First-principles data

C2H4 adsorbed on Ge(100)-(2×1), with one H on each dimer atom (coverage 0.78 per nm², reacted: C2H5 (with H from the surface, on Ge)) was studied in HSE06-D3//r2SCAN+rVV10 (remark: not checked against measurements; other products may be lower), where its adsorption energy of the reacted state relative to the gas-phase molecule (negative if exothermic) equals -1.63 eV.

Within harmonic transition-state theory on rev-vdW-DF2, the reaction Al(CH3)* → Al* + CH3* on Al/Ru-terminated RuAl(110) (remark: this method missed its lab check on barriers) is found to have a decadic logarithm of the forward rate coefficient in s⁻¹ at 200 °C of 2.7, a decadic logarithm of the forward rate coefficient in s⁻¹ at 300 °C of 4.2, a decadic logarithm of the forward rate coefficient in s⁻¹ at 400 °C of 5.3 and a log10 of the backward rate constant in site⁻¹ s⁻¹ at 300 °C and unit coverages of 8.1.

Within r²SCAN, the vacancy-B pair (V$_{W}$–B$_{i}$) in WSi$_2$ (space group I4/mmm, tetragonal) (in a hole beside the vacant site) (remark: not checked against measurements) is found to have a formation energy relative to that of off-center B on W's site of -0.47 eV, a formation energy above that of the most favorable B site, at the W-rich extreme where the formation energy of a native defect falls to zero of 7.62 eV, a formation energy above that of the most favorable B site, at the Si-rich extreme where the formation energy of a native defect falls to zero of 0.00 eV and an E$_f$ − E$_f$,min for B sites at mid-range chemical potentials of 3.49 eV.

Within PBEsol on HSE06 geometries, the H-F pair (H$_{i}$–F$_{O}$) in MgO (charge +1, spin 1/2, about C3v symmetry, nucleus: Mg with 1 H at 1.90 Å and 5 O at 1.99 to 2.16 Å, 1.9 Å from the atom with the most spin, mean of 3 alike) (remark: this charge is never the stable one; the isotropic part lacks core polarization) is found to have a ²⁵Mg isotropic hyperfine coupling constant of -2.13 MHz and an anisotropic ²⁵Mg hyperfine coupling constant b (A∥ = a + 2b) of -0.85 MHz.